Simulation summary

Crystal  Symmetry  Theory  Enthalpy of formation [eV/atom]
CoTi3  No. 221  PBE  0.01